DFT results

Within r2SCAN+rVV10, CsNd12Co12Si12 in Cmmm, orthorhombic is found to have a compression modulus of 28 GPa.